Computed values

crystal  space group  case  functional  remark  result
ordered HgTe0.25S0.75  P-43m  -  r²SCAN  -  volume per atom 28 A^3/atom
(0001) beta-germanium nitride surface  -  d_slab = 7.8 Å  PBE+D3  -  conduction band minimum below the vacuum level 5.2 eV
K2PtCl6-type Rb2WCl6  -  neutral vacancy on the Cl sublattice (V_{Cl}), pure-element reservoirs, 36-atom supercell  PBEsol  -  defect formation enthalpy ΔH_f 3.2 eV
Zr3InN4  Pm-3m  -  PBE  -  isotropic aggregate V_S 3.628 km/s; Θ_D (elastic) 519.4 K
ZrSn3S8  C2/m  neutral vacancy on the S sublattice (V_{S}) (site 1 of 4), pure-element reservoirs, 24-atom supercell  PBE+D3(BJ)  -  defect formation enthalpy ΔH_f 1.8 eV
ordered Ge0.25Si0.75O2  Cmmm  substitutional F on the O site (F_{O}) (site 1 of 3), substituted fraction x = 1/16  PBEsol  -  lattice parameter a 5.955 Å; b-axis lattice constant 6.178 Å; lattice constant c 5.567 Å; average nearest-neighbor distance at the 3-coordinate dopant site 1.999 Å; atomic volume change ΔΩ/Ω_0 3.598 %
NbMoS2Se2  P-6m2  In substituting for Nb, 1 in 4  GFN1-xTB (tight binding)  doubtful: it relaxed to a cell whose proportions differ from the given one's by over 8%  DOS within ~0.4 eV of E_F 0.588 states/eV per atom
iron (Fe)  I4/mmm  neutral Fe vacancy (V_{Fe}), 32-atom host supercell  PBE  -  average outward displacement of the defect's nearest neighbors -0.017 Å; greatest distance moved by any host atom 0.039 Å
3C-silver  -  -  PBE  doubtful  DOS within ~0.2 eV of E_F 0.275 states/eV per atom
ordered Sn0.25Ge0.25Si0.5O2  Cmmm  substitutional Bi on the Ge site (Bi_{Ge}), substituted fraction x = 1/4  PBEsol  doubtful  net magnetic moment of the simulation cell (spin only) 0.903 μB
ordered Sn0.75Ge0.25O2  Pmmm  substitutional Ga on the Sn site (Ga_{Sn}) (site 2 of 3), substituted fraction x = 1/6  PBE  -  lattice parameter a 3.137 Å; b-axis lattice constant 6.663 Å; lattice constant c 6.713 Å; average nearest-neighbor distance at the 6-coordinate dopant site 1.998 Å; atomic volume change ΔΩ/Ω_0 -2.011 %
MgCdSe2  R3m  (11-20) surface, 8.5 Å film  HSE06  -  conduction band minimum below the vacuum level 3.7 eV